DFT results

When rhombohedral Zr19C16As4 (R-3m, rhombohedral) is calculated with DFT (r2SCAN), the ΔE_f is -0.99 eV per atom. When Zr3N2Cl2 (P63/mmc) is calculated with DFT (r2SCAN), the ΔE_f is -1.89 eV per atom.